Computed values

* SiO$_{2}$ (amorphous, free surface OH: 1.4 nm⁻²), etch step (*O)3Si(OH) + HCl(g) → (*O)3SiCl + H2O(g) (HCl replacing OH), at the Si that starts bonded to O at 1.62, O at 1.63, O at 1.65 and O at 1.66 Å, whose 1.62 Å bond breaks, 1.45 nm² cell: r2SCAN+rVV10 (remark: one patch of a glass that a learned potential made; one site of one small amorphous model; the surface is metastable, as it has a lower form) position of the slab's highest filled level prior to reaction, with the vacuum level set to zero -8.00 eV, energy of the lowest unoccupied state of the initial slab, referenced to vacuum -2.22 eV, top of the slab's occupied states relative to vacuum at the end of the step, with any evolved gas removed -7.95 eV, vacuum-aligned lowest unoccupied level of the product slab, free of gaseous products -2.17 eV
* I-exchanged Si(111):H (one H per top Si atom) with 2.6 H per nm² converted to I, 1.15 nm² cell: HSE06//r2SCAN+rVV10 (remark: r2SCAN+rVV10 missed its lab check on level shifts) slab VBM vs. vacuum -5.59 eV, LUMO energy of the slab with respect to the vacuum level -3.88 eV